- MgLi2SiTe4 (I-42m): DFT-PBEsol effective mass of electrons 0.34 m₀
- NbMoSe4 (Amm2): DFT-r2SCAN near-Fermi-level density of states (DOS, window half-width ≈ 0.4 eV) 0.394 states/eV per atom
- V2Fe2PtNi3 (I4mm, no. 107): DFT-PBEsol (remark: without LO-TO splitting) ω_max(Γ) 311 cm-1
- CaTiPt6 (P4/mmm): DFT-r2SCAN heat of formation -0.81 eV/atom
- MnFePdNi5 (Amm2): DFT-r2SCAN aggregate compressional wave velocity VP 5.905 km s⁻¹, transverse elastic wave velocity in the polycrystal 3.219 km s⁻¹, elastic Debye temperature θD 471.3 K
- TiPd austenite, at 7.5 GPa: DFT-r2SCAN near-Fermi-level density of states (DOS, window half-width ≈ 0.2 eV) 1.415 states/eV per atom, average vF 3.822 10⁵ m/s
- Hf4C2AsSe (P-6m2), -1.5% biaxial strain in the (0001) plane: v2-sregTM near-Fermi-level density of states (DOS, window half-width ≈ 0.2 eV) 0.297 states/eV per atom
- LiBi2NbO6 (R3), R3 order with 50% unlike pairs: HSE12s 50th-percentile optical transition energy 6.931 eV